Computed values

Calculations on boron on the carbon site next to a carbon monovacancy (B$_{\mathrm{C}}$–V$_{\mathrm{C}}$) in 4H-silicon carbide (4H polytype, charge 0, spin 1/2, on the quasi-cubic site of C and the quasi-cubic site of C, about C1 symmetry, nucleus: Si with 3 C at 1.86 to 1.92 Å, 3.01 Å from the atom with the most spin) with HSE yield a spin-up minus spin-down electron count in the atom's Voronoi cell of 0.100 electrons, an atomic s spin population ρ$_s$ (PAW sphere) of 0.006 electrons, a N$_p$↑ − N$_p$↓ in the atom's PAW sphere of 0.024 electrons and an integrated d spin density inside the atomic PAW sphere of 0.008 electrons.
With DD-PBE0 on HSE06 geometries, we obtain for Mn on Hf's site in monoclinic HfO2 [P21/c] (charge -1, spin 2, about C1 symmetry, nucleus: Mn with 6 O at 1.88 to 2.26 Å, part of the defect and with the most spin) a spin-up minus spin-down electron count in the atom's Voronoi cell of 3.832 electrons.
With HSE, we obtain for a substitutional sulfur atom next to an oxygen interstitial defect (S$_{\mathrm{Si}}$–O$_{\mathrm{i}}$) in diamond cubic silicon (charge +1, spin 1/2, about C1 symmetry, nucleus: Si with 3 Si at 2.31 to 2.32 Å, with the most spin) a spin-up minus spin-down electron count in the atom's Voronoi cell of 0.468 electrons, an atomic s spin population ρ$_s$ (PAW sphere) of 0.023 electrons, a N$_p$↑ − N$_p$↓ in the atom's PAW sphere of 0.168 electrons and an integrated d spin density inside the atomic PAW sphere of -0.001 electrons.
With PBEsol on HSE06 geometries, we obtain for a vacancy of O next to a vacancy of Si in alpha-quartz SiO2 [P3221] (charge +1, spin 1/2, about C1 symmetry, nucleus: Si with 4 O at 1.58 to 1.89 Å, 2.84 Å from the atom with the most spin) (remark: this charge is never the stable one) a spin-up minus spin-down electron count in the atom's Voronoi cell of 0.000 electrons.
With HSE, we obtain for magnesium on the silicon site next to a nitrogen monovacancy (Mg$_{\mathrm{Si}}$–V$_{\mathrm{N}}$) in β-silicon nitride [#176] (charge 0, spin 1/2, on the N site with 3 Si at a mean 1.73 Å, about Cs symmetry, nucleus: Si with 3 N at 1.69 Å, 3.42 Å from the atom with the most spin) (remark: this charge is never the stable one) a spin-up minus spin-down electron count in the atom's Voronoi cell of 0.245 electrons, an atomic s spin population ρ$_s$ (PAW sphere) of 0.015 electrons, a N$_p$↑ − N$_p$↓ in the atom's PAW sphere of 0.048 electrons and an integrated d spin density inside the atomic PAW sphere of 0.015 electrons.